Simulation summary

cubic lanthanum oxide in Ia-3, no. 206, Cu_i
functional: HSE06
remark: this charge state isn't settled
shortest Cu–O bond length, q = -2: 2.74 Å